Crystal; Symmetry; System; Theory; Remark; Result; experimental value
cubic BaZrO3; Pm-3m; -; DFT (PBE); -; "lattice parameter a 4.231 angstrom; mass density 6.063 g/cm3; mean NN distance 2.291 angstrom; mean Zr–neighbor distance (6 nearest neighbors) 2.116 angstrom"; a = 4.19 Å, density 6.26 g/cm³ (pycnometry)
Sb₂SnTe₄; -; freestanding sheet, bilayer, 180° twist, Te above subsurface Te; rVV10; doubtful; conduction band minimum below the vacuum level 4.5 eV; -
magnesium chloride MgCl₂; -; freestanding sheet; r2SCAN+D4; -; calculated direct band gap 7.004 eV; -
Mg₃S₂Se; No. 146; -; DFT (PBE); doubtful: it includes the strain energy of another functional's geometry; enthalpy of formation -1.3 eV atom⁻¹; -
tin antimonide SnSb; No. 191; 2:2 superlattice; r2SCAN meta-GGA; -; electronic density of states near the Fermi level (within about 0.4 eV) 0.526 states/eV per atom; -
ordered Cs₀.₅Rb₀.₅Br; No. 123; 2:2 superlattice; DFT (PBE); -; calculated band gap 4.0 eV; -
Sc₂SeTe₂; -; freestanding sheet; HSE03; doubtful; conduction band minimum below the vacuum level 4.5 eV; -
GeHg₂O₆Pb; No. 155; 2:2 superlattice; DFT (PBEsol); -; volume 12 Å3/atom; -